## ZnPbSb2 (zinc lead antimonide) [I-42d]
r2SCAN+rVV10 results
E_f: 0.02 eV per atom

## V3Mn3Si2 (vanadium manganese silicide) [R32], spin-restricted
r2SCAN results
E_f: -0.39 eV per atom